We ran r2SCAN on oxygen vacancy near the a-Al2O3/a-InGaZnO4 interface (at a depth of 1.5 Å in amorphous InGaZnO4 from interface 1, with 1 Ga and 2 In nearest neighbors) (remark: one site in one model; shallow levels aren't counted; a nearby site is lower; a lower state of another sort isn't counted; a lower structure may be missing) and found that its stable charge across the gap of amorphous InGaZnO4 is 2 e.
We ran HSE06 on an O vacancy with added F near the interface of amorphous SiO2 on amorphous InGaZnO4 (model 2) (2.3 Å into the amorphous InGaZnO4 from interface 1) (remark: one site in one model; shallow levels aren't counted) and found that its stable charge across the gap of amorphous InGaZnO4 is 1 e.
When oxygen vacancy near the a-HfO2/a-InGaZnO4 interface (0.7 Å deep in the a-InGaZnO4 layer measured from interface 1, bonded to 1 Hf, 1 In and 1 Zn) is calculated with r2SCAN (remark: one site in one model; shallow levels aren't counted; a nearby site is lower; a lower state of another sort isn't counted; a lower structure may be missing), the stable charge across the gap of amorphous InGaZnO4 is 2 e.